First-principles data

Calculations on CuInZrSeS₂ [Cmcm, #63] with r2SCAN yield a net magnetic moment μ of 0.00 μB per atom.